NiYSb<sub>2</sub>(001) slab (P4/nmm, #129) by RPBE (remark: on the Sb side of (001), next to Sb and Y) -> E<sub>ads</sub>(dissociated CO, adjacent fragments, RPBE) 1.26 eV